Simulation summary

Task: estimate the HSE06 hybrid DFT result for BaLaO$_{6}$I (No. 149) (remark: doubtful: it includes the strain energy of another functional's geometry).
Answer: ΔH$_{f}$ -1.9 eV atom⁻¹

Task: estimate the GGA-PBEsol result for Ca$_{4}$ZnCu$_{5}$In$_{2}$ (No. 38).
Answer: ΔH$_{f}$ -0.2 eV atom⁻¹

Q: What does r2SCAN meta-GGA give for In$_{2}$Ga$_{5}$As$_{5}$Sb$_{2}$ (No. 160)?
A: The ΔH$_{f}$ is -0.3 eV atom⁻¹.

Task: estimate the r2SCAN meta-GGA result for Mg6S3SeTe2 (Cm) (remark: doubtful: it includes the strain energy of another functional's geometry).
Answer: ΔH$_{f}$ -1.4 eV atom⁻¹

Task: estimate the vdW-DF-cx result for SnWSe$_{4}$ (No. 10) (remark: doubtful: it includes the strain energy of another functional's geometry).
Answer: ΔH$_{f}$ -0.3 eV atom⁻¹

Task: estimate the MACE-MPA-0 (machine-learned potential) result for Ba$_{3}$CrN$_{3}$ (No. 63).
Answer: ΔH$_{f}$ -0.7 eV atom⁻¹

Q: What does SOGGA give for Ni$_{2}$AuSn (No. 38) (remark: doubtful: it includes the strain energy of another functional's geometry)?
A: The ΔH$_{f}$ is -0.1 eV atom⁻¹.

Q: What does DFT-LDA give for ordered Ta$_{2}$V$_{3}$Ge$_{0.5}$Si$_{0.5}$ (No. 164) (remark: doubtful: it includes the strain energy of another functional's geometry)?
A: The ΔH$_{f}$ is -0.3 eV atom⁻¹.

Q: What does r2SCAN meta-GGA give for CdWN2 (P63/mmc)?
A: The ΔH$_{f}$ is -0.2 eV atom⁻¹.

Task: estimate the GGA-PBEsol result for TiAuGa (No. 187).
Answer: ΔH$_{f}$ -0.5 eV atom⁻¹

Task: estimate the GGA-PBEsol result for Pt$_{3}$Se$_{4}$ (No. 12).
Answer: ΔH$_{f}$ -0.2 eV atom⁻¹

Task: estimate the N12 result for ScTaNi4Ga2 (P-6m2) (remark: doubtful: it includes the strain energy of another functional's geometry).
Answer: ΔH$_{f}$ -0.5 eV atom⁻¹

Q: What does DFT-LDA give for Sr$_{4}$Sb$_{2}$S (No. 139)?
A: The ΔH$_{f}$ is -1.4 eV atom⁻¹.

Q: What does GGA-PBEsol give for BaYSe$_{2}$F (No. 123)?
A: The ΔH$_{f}$ is -2.5 eV atom⁻¹.

Q: What does SCAN give for Zr$_{6}$RuSi$_{2}$ (No. 189) (remark: doubtful: it includes the strain energy of another functional's geometry)?
A: The ΔH$_{f}$ is -0.6 eV atom⁻¹.

Q: What does GGA-PBEsol give for InAl$_{2}$N$_{2}$As (No. 156)?
A: The ΔH$_{f}$ is -0.4 eV atom⁻¹.